Simulation summary

first intermediate in the aqueous cleavage of the Zr-N bond of ZrF3-NH2 (a cluster model of the oxidised surface of a nitride of Zr) by H2O2 (keeping its O-O bond), 3 further explicit waters, etchant at 1 mol/L, a path on which the metal first binds the new group; at this point: with the bond whole and a new group other than water on the metal | B3LYP-D4/C-PCM | Zr-N distance (bond to the leaving group) 2.375 Å